M-type hexaferrite BaFe12O19 by r2SCAN (remark: the highest polar mode's) -> TO(Γ) frequency 660 cm^-1